## dreyerite (VBiO4), Li_V, 1 out of 6
DFT-HSE06 results
cell parameter a: 7.099 Å
length of lattice vector c: 6.613 Å
mean distance between the dopant and its 4 nearest neighbours: 2.089 Å
change in average atomic volume: -2.693 %